Calculated properties

formula, space group, method, computed absorption edge offset above E_g [eV], direct absorption edge (α = 10 μm⁻¹) [eV], direct absorption coefficient at 589 nm [per μm], ideal solar cell efficiency for a 0.5 μm thick absorber with direct absorption only [%]
Ba8P5I, I-4, r²SCAN+rVV10 shifted to the HSE06 gap, 0.08, 2.27, 5.1, 25.3